Crystal & Symmetry & Theory & Theoretical bandgap [eV] \\
\hline
LiRaH$_3$ (lithium radium hydride) & Pm$\bar{3}$m, No. 221 & DFT-r2SCAN & 3.05 \\